* Ba2Bi2Se5 (P-3m1): rev-vdW-DF2 mean atomic volume 32.0 Å3/atom